## diffusion of the pair of substitutional S and a vacancy on Al sites along the Σ3 (112)[1-10] symmetric tilt grain boundary in CsCl-type RuAl
DFT-r2SCAN results
remark: not checked against measurements; the defect's lowest form includes an antisite, and might come apart; not relaxed in its magnetic state
E_seg relative to the same defect in bulk RuAl (negative = bound): -0.37 eV